| crystal | symmetry | functional | result |
|---|---|---|---|
| ZrSeSI2 | P-1 | r2SCAN with spin–orbit coupling | valence spin splitting 0.00 meV; valence spin splitting coefficient α 0.00 eV Å; conduction spin splitting 0.00 meV; conduction spin splitting coefficient α 0.00 eV Å |
| WSrON2 | P1 | r2SCAN with spin–orbit coupling | valence spin splitting 0.00 meV; conduction spin splitting 19 meV; conduction spin splitting coefficient α 0.31 eV Å |
| C17H16N2S3 | P-1 | r2SCAN with spin–orbit coupling | valence spin splitting 0.00 meV; valence spin splitting coefficient α 0.00 eV Å; conduction spin splitting 0.00 meV; conduction spin splitting coefficient α 0.00 eV Å |
| TaKCl2F4 | P42/mcm | r2SCAN with spin–orbit coupling | valence spin splitting 0.00 meV; valence spin splitting coefficient α 0.00 eV Å; conduction spin splitting 0.00 meV; conduction spin splitting coefficient α 0.00 eV Å |
| TlRb3Br4 | I4/mmm | r2SCAN with spin–orbit coupling | valence spin splitting 0.00 meV; valence spin splitting coefficient α 0.00 eV Å; conduction spin splitting 0.00 meV; conduction spin splitting coefficient α 0.00 eV Å |
| Sr2CuSbS5 | Cmc21 | r2SCAN with spin–orbit coupling | valence spin splitting 0.00 meV; conduction spin splitting 20 meV |
| PtP2S6 | C2 | r2SCAN with spin–orbit coupling | valence spin splitting 120 meV; conduction spin splitting 57 meV |
| ScYBr3 | C2/m | r2SCAN with spin–orbit coupling | valence spin splitting 0.00 meV; valence spin splitting coefficient α 0.00 eV Å; conduction spin splitting 0.00 meV; conduction spin splitting coefficient α 0.00 eV Å |
| V2Cd3O8 | Cmce | r2SCAN with spin–orbit coupling | valence spin splitting 0.00 meV; valence spin splitting coefficient α 0.00 eV Å; conduction spin splitting 0.00 meV; conduction spin splitting coefficient α 0.00 eV Å |
| PbMgRbCs | Ama2 | r2SCAN with spin–orbit coupling | valence spin splitting 82 meV; conduction spin splitting 11 meV; conduction spin splitting coefficient α 0.60 eV Å |
| La3NSe3 | Pnma | r2SCAN with spin–orbit coupling | valence spin splitting 0.00 meV; valence spin splitting coefficient α 0.00 eV Å; conduction spin splitting 0.00 meV; conduction spin splitting coefficient α 0.00 eV Å |
| AuK3Ge4 | Pmmn | r2SCAN with spin–orbit coupling | valence spin splitting 0.00 meV; valence spin splitting coefficient α 0.00 eV Å; conduction spin splitting 0.00 meV; conduction spin splitting coefficient α 0.00 eV Å |